PET-OMAD-S (machine-learned potential) gives tetragonal zircon BiVO₄ (I4₁/amd, tetragonal) (+2.25% biaxial strain in the (001) plane, other dimensions held) an E_strain of 9.620 meV/atom and a direction-averaged in-plane stress σip (positive for tension) of 4.441 GPa.